Simulation summary

Formula	System	Method	Rh-O separation at the saddle point for the dissociating bond [Å]	Magnitude of the imaginary vibrational wavenumber at the saddle point, slab kept rigid [cm-1]	net QTAIM charge on the adsorbate in the transition state [e]	ZPE correction to the forward barrier [eV]
the reaction Rh(acac)(CO)2* → Rh(CO)2* + acac* on Rh(211) precovered with 11.2 H per nm²	1.78 nm² cell, acac: acetylacetonate	rev-vdW-DF2	2.79	56	-0.71	-0.03